Simulation summary

| Formula | Theory | Closest atomic contact across the interface [angstrom] | Interface dipole [eV] |
|---|---|---|---|
| rock-salt MgO(100) covered by orthorhombic PtGe(001) | r²SCAN+rVV10 | 2.00 | 1.91 |
| cubic BeS(111)B covered by tetragonal Sn(101), coincidence cell 2 | r²SCAN+rVV10 | 2.41 | -0.687 |